hexagonal YbCuAl (space group P6̄2m); r2SCAN meta-GGA; Yb 5d electron count per atom (filled states): 2.1; occupied Yb 5d band center relative to the Fermi level: -2.72 eV; Yb 4f electron count per atom (filled states): 13.7; occupied Yb 4f band center relative to the Fermi level: -0.35 eV; Cu 3d electron count per atom (filled states): 9.7; occupied Cu 3d band center relative to the Fermi level: -3.42 eV
TiNbAl (space group Pnma); r2SCAN meta-GGA; average Ti Bader charge: 0.97 e; average Nb Bader charge: -0.43 e; average Al Bader charge: -0.53 e